DFT results

| compound | system | theory | remark | result | experimental value |
|---|---|---|---|---|---|
| Ag (111) on valentinite-type Sb2O3 (100) | - | r2SCAN+rVV10 with HSE06 band edges | - | electron barrier 1.05 eV | - |
| NiSb/6H-SiC (000-1) stack | - | r2SCAN with HSE06 band edges | this method failed its lab check | electron barrier 1.17 eV; hole barrier 1.74 eV | - |
| Fm-3m NdTe(100) on F-43m ZnS(110) | - | r2SCAN+rVV10 with HSE06 band edges | this method failed a lab check: a barrier's change between two metals on one substrate; 4f levels left out | electron barrier 1.06 eV; hole barrier 2.34 eV | - |
| Pm-3m CoAl(110) on P63/m AcBr3(10-11) | - | r2SCAN+rVV10 with HSE06 band edges | this method failed a lab check: a barrier's change between two metals on one substrate | electron barrier 2.10 eV; hole barrier 2.83 eV | - |
| Ca5Sb3/SiGe (001) stack | - | r2SCAN with HSE06 band edges | this method failed its lab check | electron barrier 0.21 eV; hole barrier 0.82 eV | - |
| Sn (101)/1L-α-In2Se3 (octahedral In down) contact | - | r2SCAN+rVV10 with HSE06 band edges | this method failed a lab check: a barrier's change between two contacts, against spectra | electron barrier -0.458 eV; hole barrier 1.996 eV | - |
| Pnma SrHfO3 (001) with a C2/m NbAs2 (001) overlayer | - | r2SCAN+rVV10 with HSE06 band edges | this method failed a lab check: a barrier's change between two metals on one substrate | electron barrier 1.25 eV; hole barrier 4.49 eV | - |
| substitutional In on the Si site at the TiSi(101)/Si(001) interface | 1.69×10¹⁴ atoms/cm² | DFT-HSE06 | an idealized interface; the same calculation in r2SCAN failed its lab check | electron barrier 0.63 eV; hole barrier 0.53 eV | - |
| Hf5Si3/Si (001) stack, with Ti segregation | - | r2SCAN with HSE06 band edges | this method failed its lab check | electron barrier 0.27 eV; hole barrier 0.85 eV | - |
| a-Ta0.7Sr0.3O2.05/Ge interface | - | r2SCAN with hybrid band edges | a learned potential made the glass; this method failed its lab check | electron barrier 2.226 eV; hole barrier 3.285 eV | - |
| I-4 Cu2ZnGeTe4 (001) with a P4/mmm TiAlN2 (001) [rock salt (100)] overlayer | - | r2SCAN+rVV10 with HSE06 band edges | this method failed a lab check: a barrier's change between two metals on one substrate | electron barrier 0.01 eV; hole barrier 0.38 eV | - |
| P-3m1 TiS2 (0001) with an I41md TaP (101) overlayer | - | r2SCAN+rVV10 with HSE06 band edges | this method failed a lab check: a barrier's change between two metals on one substrate | electron barrier 0.24 eV; hole barrier 0.37 eV | - |
| a-Mg0.7Si0.3O1.3/Si interface | - | r2SCAN with hybrid band edges | a learned potential made the glass; this method failed its lab check | electron barrier 1.453 eV; hole barrier 4.456 eV | - |
| a-Sc0.7Hf0.3ON0.43/4H-SiC interface | - | r2SCAN with hybrid band edges | a learned potential made the glass; this method failed a lab check: barrier for electrons | electron barrier 0.116 eV | - |
| I4/mmm Ba2SnO4 (001) with a P4/mmm TiAl (110) overlayer | - | r2SCAN+rVV10 with HSE06 band edges | this method failed a lab check: a barrier's change between two metals on one substrate | electron barrier 0.17 eV; hole barrier 4.25 eV | - |
| ZrVSi/GaP (001) stack | - | r2SCAN with HSE06 band edges | this method failed its lab check | electron barrier 0.87 eV; hole barrier 1.36 eV | - |
| WIr/AlGaN2 (000-1) stack | - | r2SCAN with HSE06 band edges | this method failed its lab check | electron barrier 1.88 eV; hole barrier 2.30 eV | - |
| Fm-3m ThP(100) on I-4 Cu2ZnGeTe4(001) | - | r2SCAN+rVV10 with HSE06 band edges | this method failed a lab check: a barrier's change between two metals on one substrate | electron barrier 0.11 eV; hole barrier 0.28 eV | - |
| Ni3Ge/CdSe (0001) stack | - | r2SCAN with HSE06 band edges | this method failed its lab check | electron barrier -0.44 eV; hole barrier 1.85 eV | - |
| RhBi2 on BAs(001) | - | r2SCAN with HSE06 band edges | this method failed its lab check | electron barrier 1.23 eV; hole barrier 0.53 eV | - |
| PdSn3/F-terminated diamond (111) stack | - | r2SCAN with HSE06 band edges | this method failed its lab check | electron barrier 0.89 eV; hole barrier 4.41 eV | - |
| NbGa3/GaN (000-1) stack | - | r2SCAN with HSE06 band edges | this method failed its lab check | electron barrier 0.15 eV; hole barrier 3.00 eV | - |
| Pca21 CoAsS (120) with a Pmmn Cu3Sn (001) overlayer | - | r2SCAN+rVV10 with HSE06 band edges | this method failed a lab check: a barrier's change between two metals on one substrate | electron barrier 0.82 eV; hole barrier 0.96 eV | - |
| ScSi on Si(001), with segregated Ir | - | r2SCAN with HSE06 band edges | this method failed its lab check | electron barrier 0.52 eV; hole barrier 0.59 eV | - |
| P-3m1 Ta2C(0001) on R-3m KPrS2(0001) | - | r2SCAN+rVV10 with HSE06 band edges | this method failed a lab check: a barrier's change between two metals on one substrate; 4f levels left out | electron barrier 2.78 eV; hole barrier 0.30 eV | - |
| Mg/AlN (10-10) stack | - | r2SCAN with HSE06 band edges | this method failed its lab check | electron barrier 2.77 eV; hole barrier 2.84 eV | Mg on AlN: Schottky barrier for electrons = 1.64 eV (film, counter-electrode) |
| P63/mmc WSe2 (0001) with a Pm-3m ZrIr3 (111) overlayer | - | r2SCAN+rVV10 with HSE06 band edges | this method failed a lab check: a barrier's change between two metals on one substrate | electron barrier 0.40 eV; hole barrier 1.01 eV | - |
| α-FeSi2/Ge (001) stack | - | r2SCAN with HSE06 band edges | - | electron barrier 0.56 eV; hole barrier 0.09 eV | - |
| P63/mmc NbSe2(0001) on Pnma Ca2GeO4(101) | - | r2SCAN+rVV10 with HSE06 band edges | this method failed a lab check: a barrier's change between two metals on one substrate | electron barrier 4.46 eV; hole barrier 0.99 eV | - |
| Sc3RuC4/N-terminated diamond (001) stack | - | r2SCAN with HSE06 band edges | this method failed its lab check | electron barrier 3.35 eV; hole barrier 1.95 eV | - |
| Ni5Ga3 on Si(111) | - | r2SCAN with HSE06 band edges | this method failed its lab check | electron barrier 0.53 eV; hole barrier 0.58 eV | - |
| P21/m ZrSe3 (001) with an Im-3m Cr (100) overlayer | - | r2SCAN+rVV10 with HSE06 band edges | this method failed a lab check: a barrier's change between two metals on one substrate | electron barrier 0.15 eV; hole barrier 0.80 eV | - |